DFT results

Calculations on the reaction In(CH3)2* → InCH3* + CH3* (decomposition of an adsorbed fragment; the group's CH3 moves to a surface Al atom that is three or more bonds from its site, and its In atom bonds to a surface N atom that is two bonds from its site) at two bonded surface atoms (Al-H and N-In(CH3)2) on otherwise adsorbate-free AlN(10$\bar{1}$0) (1.23 nm² cell) with r2SCAN+rVV10 (remark: the saddle may be that of another motion) yield a zero-point correction to the activation barrier of -0.03 eV.
With HSE06 on r2SCAN geometries, we obtain for an O atom (bonded to 1 Ga and 2 Zn; 3.77 Å from the defect) at an O vacancy holding one H (charge -1; as H on metal; the missing O was bonded to 1 Ga and 3 Zn; nearest metals Ga at 1.8 Å, Zn at 2.1 Å, Zn at 2.2 Å, Zn at 2.8 Å and Zn at 3.2 Å) in amorphous Ga-Zn mixed oxide with a molar Ga-to-Zn ratio of 1:2 (remark: such values missed their lab check; a learned potential made the glass; metals trap two of the electrons, and in HSE06 such forms are almost never as stable as charge +1; the sign means little, as η is near 1) a ¹⁷O quadrupolar coupling constant C_Q of 4.85 MHz.